First-principles data

TiO2 (P3221), +1.6% biaxial strain in the (0001) plane, other dimensions held by PW91 → lowest zone-center optical phonon frequency (negative if imaginary) -34.31 cm⁻¹
monoclinic Cs2NaCuO2 (#12) by MACE-MPA-0 (machine-learned potential) → lowest zone-center optical phonon frequency (negative if imaginary) 52.79 cm⁻¹
tetragonal InGa2AlAs4 (#115), uniaxial [100] strain of -1.2% by GFN1-xTB (tight binding) → lowest zone-center optical phonon frequency (negative if imaginary) 29.54 cm⁻¹
tetragonal Mg2ScNbO6 (#123) by MACE-MPA-0 (machine-learned potential) → lowest zone-center optical phonon frequency (negative if imaginary) -264.4 cm⁻¹
MgZn2O3 (I-4m2), +2.4% biaxial strain in the (001) plane, other dimensions held by vdW-DF-C09 → lowest zone-center optical phonon frequency (negative if imaginary) 122.9 cm⁻¹
CoNiAs2 (P-3m1), -2.4% uniaxial strain along [11-20], other dimensions held by DFT-PBE → lowest zone-center optical phonon frequency (negative if imaginary) 122.6 cm⁻¹
rhombohedral Mg2AsI (#160), in the unit cell of Mg2AsBr by vdW-DF → lowest zone-center optical phonon frequency (negative if imaginary) 37.27 cm⁻¹
hexagonal-diamond Ge (#194), under 1.5 GPa by GFN1-xTB (tight binding) → lowest zone-center optical phonon frequency (negative if imaginary) 47.14 cm⁻¹
2H-WS2 (P63/mmc), -0.75% uniaxial strain along [11-20] by SevenNet-l3i5+D3(BJ) (machine-learned potential) → lowest zone-center optical phonon frequency (negative if imaginary) 20.01 cm⁻¹
CdI2-type PtSe2, uniaxial [1-100] strain of -3% by PBE+D3(BJ) → lowest zone-center optical phonon frequency (negative if imaginary) 155.4 cm⁻¹
L10 NiCu by WC → lowest zone-center optical phonon frequency (negative if imaginary) 213.2 cm⁻¹
trigonal ordered Sn0.2Si0.8C (#156) by SevenNet-l3i5 (machine-learned potential) → lowest zone-center optical phonon frequency (negative if imaginary) 96.52 cm⁻¹
orthorhombic Ta3Hf2N5 (#38) by MACE-MPA-0 (machine-learned potential) → lowest zone-center optical phonon frequency (negative if imaginary) 63.84 cm⁻¹
monoclinic AlSc6InN8 (#12) by SevenNet-0 (machine-learned potential) → lowest zone-center optical phonon frequency (negative if imaginary) -136.8 cm⁻¹
orthorhombic Ag2SiO3 (#63) by DFT-PBEsol → lowest zone-center optical phonon frequency (negative if imaginary) 17.15 cm⁻¹
rhombohedral ordered AlAs0.5Sb0.5 (#160), [1-100]–[0001] shear strain: +4.5% by DFT (LDA) → lowest zone-center optical phonon frequency (negative if imaginary) 55.58 cm⁻¹